Computed values

rhombohedral chromic sulfide, (0001) surface, half a plane of Cr termination above 3 S by r²SCAN => local magnetic moment of the topmost Cr atoms 2.69 μB
CsMn2V2O7Cl (Pma2), (010) surface, ending in half a plane of Mn2Cl2 over Cs by r2SCAN+U => local magnetic moment of the topmost Mn atoms 3.91 μB
BiNiTeO₆ (#163), (101̄2) surface, 2 O termination above 2 O and NiTe by r²SCAN => local magnetic moment of the topmost Ni atoms 0.82 μB
Sr₂RhF₈ (#12), (110) surface, F termination above Sr by r²SCAN => local magnetic moment of the topmost Rh atoms 0.56 μB
alpha-iron(II) sulphate (#63), (110) surface, O termination above S and 2 O by r2SCAN+U => local magnetic moment of the topmost Fe atoms 3.36 μB
chromium dichloride (CrCl₂) (#58), (110) surface, Cl termination above Cl and 2 Cr by r2SCAN+U => local magnetic moment of the topmost Cr atoms 3.42 μB
Co₄Ir₅ (#71), (001) surface, half a plane of Ir termination above Co₂Ir by r²SCAN => local magnetic moment of the topmost Co atoms 2.15 μB, local magnetic moment of the topmost Ir atoms 0.54 μB
SrGaMoO₅ (#15), (110) surface, O termination above Sr by r2SCAN+U => local magnetic moment of the topmost Mo atoms 0.48 μB
GdAl (#63), (100) surface, Gd termination above 2 Al by r²SCAN => local magnetic moment of the topmost Gd atoms 7.36 μB
Ti₂Cu₃ (#139), (103) surface, half a plane of Cu termination above Ti, Cu and Cu by r²SCAN => local magnetic moment of the topmost Ti atoms 1.22 μB
Eu₂In (#62), (100) surface, Eu termination above Eu by r²SCAN => local magnetic moment of the topmost Eu atoms 7.09 μB
K₂MnS₂ (#72), (110) surface, K termination above S by r2SCAN+rVV10 => local magnetic moment of the topmost Mn atoms 4.01 μB
MnAu₄ (#87), (101) surface, Au termination above Au and Mn by r²SCAN => local magnetic moment of the topmost Mn atoms 4.35 μB
FeGa₂(PO₄)₃ (#5), (101̄) surface, O termination above O and GaPO₂ by r2SCAN+U => local magnetic moment of the topmost Fe atoms 3.80 μB
Ta₄VMn₅ (#123), (110) surface, Ta₄VMn₅ termination above Ta₄VMn₅ by r²SCAN => local magnetic moment of the topmost Ta atoms 0.58 μB, local magnetic moment of the topmost V atoms 2.22 μB
columbite-type nickel(II) metavanadate, (110) surface, VO termination above O by r2SCAN+U => local magnetic moment of the topmost Ni atoms 1.64 μB